Computed values

* Ba₂CdS₃ (space group Pnma), scandium dopant on a barium site (10-fold site), 1 out of 16: DFT (LDA) (remark: doubtful: it includes the strain energy of another functional's geometry) substitution energy E_sub 2.52 eV
* CuIrS₂ (space group P2₁/m), neutral iridium on the sulfur site (site 2 of 2), 32-atom supercell: DFT-HSE06 calculated energy of the lowest unoccupied state relative to the highest occupied state 1.165 eV, total spin moment per cell 1 Bohr magnetons, max. atomic spin moment m_s 0.677 Bohr magnetons